Computed values

Compound & Space group & Functional & Result \\
\hline
Ba1 Ge3 Mg4 & P4/mmm, #123 & HSE06 with spin-orbit coupling & signed inversion gap at the HSE06 level (positive if normal, negative if inverted) 0.02 eV; SOC-included electronic gap at the HSE06 level 0.00 eV \\
Cu2SnBr6 & R-3 & HSE06 with spin-orbit coupling & signed inversion gap at the HSE06 level (positive if normal, negative if inverted) 1.15 eV; SOC-included electronic gap at the HSE06 level 1.12 eV; HSE06 topological band gap 0.00 eV \\
As1 Cu1 O1 Th1 & P4/nmm, #129 & HSE06 with spin-orbit coupling & signed inversion gap at the HSE06 level (positive if normal, negative if inverted) -0.04 eV; SOC-included electronic gap at the HSE06 level 0.00 eV; HSE06 topological band gap 0.00 eV \\
Br2 I2 Pt1 & Cmmm, #65 & HSE06 with spin-orbit coupling & signed inversion gap at the HSE06 level (positive if normal, negative if inverted) 1.63 eV; SOC-included electronic gap at the HSE06 level 0.64 eV; HSE06 topological band gap 0.00 eV \\